First-principles data

| compound | symmetry | system | theory | remark | formation energy [eV] |
|---|---|---|---|---|---|
| Mg2CdZn4O7 (magnesium cadmium zinc oxide) | R3m | point defect v_{Zn}^0 (site 3 of 4), 42 atoms per supercell, pure elements as reference | vdW-DF-cx | doubtful: it includes the strain energy of another functional's geometry | 5.58 |
| SrAu3Ag2 | P6/mmm | neutral Ag-on-Au antisite, 36-atom cell, from the pure elements | SOGGA | - | 0.29 |
| intermetallic Pt2Cu3 | Pm | point defect v_{Pt}^0 (site 1 of 4), Cu-rich environment, 30 atoms per supercell | HSE06 | doubtful: it includes the strain energy of another functional's geometry | 1.10 |
| LaAl2Si2 (lanthanum aluminum silicide) | I4/mmm | point defect Si_{Al}^0, 45 atoms per supercell, pure elements as reference | HSE06 | doubtful: it includes the strain energy of another functional's geometry | 1.20 |
| intermetallic Sc4CoPd2Zn | R-3m | point defect v_{Pd}^0, 32 atoms per supercell, pure elements as reference | LDA | doubtful: it includes the strain energy of another functional's geometry | 2.64 |
| USb2 | P4/nmm | neutral Sb interstitial, 24-atom cell, U-rich | PET-OMat-S (machine-learned potential) | doubtful: the cell, or its vacuum, may be too small for this result | 1.86 |
| CuS2 (copper sulfide) | Pa-3 | point defect Cu_{S}^0, S-rich environment, 24 atoms per supercell | r²SCAN | - | 1.83 |
| intermetallic Ti5Pt3 | P63/mcm | point defect Pt_{Ti}^0 (15-fold site), Ti-rich environment, 32 atoms per supercell | rVV10 | doubtful: it includes the strain energy of another functional's geometry | 1.55 |